First-principles data

| Crystal | Case | Functional | Remark | Result |
|---|---|---|---|---|
| an isolated pair of neutral Mo and Pt atoms | lowest electronic state found, relative to the separate atoms | scalar-relativistic MP2 | not checked against measurements; lacks spin-orbit coupling, which matters here | interaction energy ΔE_int at 2.2 Å -2.890 eV |
| gas-phase reaction [In(tBu)3]2 → 2 In(tBu)3 | - | r²SCAN-D4//PBE0-D3(BJ) | the dimer is a loose pair | dissociation enthalpy at 298 K 39.3 kJ/mol |
| 180° domain boundary on (31-40) in wurtzite CuBr | at -3% biaxial strain transverse to the polar axis, IDB* domain wall, kink-to-kink distance 3½ cells, step carried by the kinks already present | r²SCAN+rVV10 | not checked against measurements | polarization jump across the domain wall 69.3 μC cm⁻² |
| Mo on an outer site of N in free-standing monolayer MoSi2N4 | - | HSE06 | not checked against measurements | formation energy when neutral (from bcc Mo and N2 gas) 7.07 eV |